Calculations on a neutral Ge vacancy (next to 2 Ge and 2 Si) in SnSi2Ge3 in Imm2 (30-atom cell) with GGA-PBE yield an average outward movement of the atoms coordinating the defect site of -0.289 Å and a largest displacement magnitude among host-lattice atoms of 0.468 Å.
With GGA-PBEsol, we obtain for a neutral In vacancy (site 2 of 2) in ScInN2 in P2/m (24-atom cell) an average outward movement of the atoms coordinating the defect site of 0.106 Å and a largest displacement magnitude among host-lattice atoms of 0.115 Å.
Calculations on a neutral Pd vacancy in PdNi in R-3m (32-atom cell) with GGA-PBE yield an average outward movement of the atoms coordinating the defect site of -0.055 Å and a largest displacement magnitude among host-lattice atoms of 0.069 Å.
With GGA-PBE, we obtain for a neutral Ga-on-P antisite defect (site 3 of 4) in GaIn₃P₄ in Cm (cell size N_atoms = 32) an average outward movement of the atoms coordinating the defect site of 0.071 Å and a largest displacement magnitude among host-lattice atoms of 0.132 Å.
With r2SCAN meta-GGA, we obtain for a neutral Zn vacancy in Cu2ZnSnS4 in I-4 (32-atom cell) an average outward movement of the atoms coordinating the defect site of -0.056 Å and a largest displacement magnitude among host-lattice atoms of 0.101 Å.
Calculations on a neutral C vacancy (site 1 of 2) in Si6C5Ge in P31m (36-atom cell) with r2SCAN meta-GGA yield an average outward movement of the atoms coordinating the defect site of -0.060 Å and a largest displacement magnitude among host-lattice atoms of 0.423 Å.
With GGA-PBEsol, we obtain for a neutral Zn vacancy in O₈SiSnZn₄ in I4̄ (cell size N_atoms = 28) an average outward movement of the atoms coordinating the defect site of 0.101 Å and a largest displacement magnitude among host-lattice atoms of 0.221 Å.
Calculations on a neutral Lu vacancy (site 2 of 2) in Lu₂NbO₈Ta in P2 (cell size N_atoms = 24) with GGA-PBEsol yield an average outward movement of the atoms coordinating the defect site of 0.170 Å and a largest displacement magnitude among host-lattice atoms of 0.338 Å.
With GGA-PBE, we obtain for a neutral Mn vacancy in half-Heusler MnPtSb (cell size N_atoms = 24) an average outward movement of the atoms coordinating the defect site of 0.075 Å and a largest displacement magnitude among host-lattice atoms of 0.075 Å.
With r2SCAN+rVV10, we obtain for a neutral Te vacancy (next to 6 Bi) in Bi₂Pb₂Te₅ in P3̄m1 (cell size N_atoms = 36) an average outward movement of the atoms coordinating the defect site of -0.174 Å and a largest displacement magnitude among host-lattice atoms of 0.597 Å.
With r2SCAN+D3(BJ), we obtain for a neutral Be vacancy in SiS2-type beryllium bromide (cell size N_atoms = 30) an average outward movement of the atoms coordinating the defect site of -0.087 Å and a largest displacement magnitude among host-lattice atoms of 0.710 Å.
With GGA-PBE, we obtain for a neutral Cd vacancy (site 3 of 3) in CdS₂Zn in Pm (cell size N_atoms = 24) an average outward movement of the atoms coordinating the defect site of -0.092 Å and a largest displacement magnitude among host-lattice atoms of 0.192 Å.
Calculations on a neutral Si-on-Sn antisite defect (site 1 of 2) in C₅Si₃Sn₂ in Cm (cell size N_atoms = 30) with GGA-PBE yield an average outward movement of the atoms coordinating the defect site of -0.214 Å and a largest displacement magnitude among host-lattice atoms of 0.228 Å.
With rev-vdW-DF2, we obtain for a neutral S-on-W antisite in NbWS3Se in P3m1 (24-atom cell) an average outward movement of the atoms coordinating the defect site of 0.061 Å and a largest displacement magnitude among host-lattice atoms of 0.150 Å.
With GGA-PBEsol, we obtain for a neutral Te vacancy (next to 3 Cd and 1 Mn) in CdMnTe₂ in Cm (cell size N_atoms = 32) an average outward movement of the atoms coordinating the defect site of -0.408 Å and a largest displacement magnitude among host-lattice atoms of 0.957 Å.
Calculations on a neutral Pd vacancy in orthorhombic palladium monosilicide (cell size N_atoms = 32) with GGA-PBEsol yield an average outward movement of the atoms coordinating the defect site of -0.088 Å and a largest displacement magnitude among host-lattice atoms of 0.194 Å.